Ba2Pd6GaSi (C2/m) by r²SCAN => stiffness coefficient c46 -13.5 GPa
Gd3YFe4O12 (Pm) by HSE06 => calculated min. direct gap 3.64 eV
Sc3CSF (P21/m) by HSE06 => maximum absolute local magnetic moment on Sc (atomic-sphere integration) 0.10 μ_B
CH2ClF (P21) by r²SCAN+rVV10 => distance to the convex hull 229 meV/atom, cohesive energy (E_coh) 3.61 eV/atom, volumetric mass density 1.81 g/cm^3
NiGeSe (Pca21) by r²SCAN => perceptual lightness L* 81, a* coordinate in CIELAB color space -1, b* 3, chroma in the CIE L*a*b* colour space 3
Mg6Ga5 (C2/m) by r²SCAN => atomic volume 20.1 Å³ per atom
Ga3Sn2 (R-3m) by r²SCAN => unscreened plasma frequency 9.74 eV, r.m.s. Fermi speed 13.5 ×10⁵ m/s, ρ0 × λ 7.38 ×10⁻¹⁶ Ω m², lowest plasma frequency ωp 9.72 eV, largest principal plasma frequency 9.75 eV, product of bulk resistivity and mean free path (ρ0λ) along the optimal axis 7.28 ×10⁻¹⁶ Ω m²
HgFeCl14 (C2) by r²SCAN+rVV10 => average QTAIM atomic volume of Hg 24.1 Å³, average QTAIM atomic volume of Fe 11.0 Å³, average QTAIM atomic volume of Cl 29.5 Å³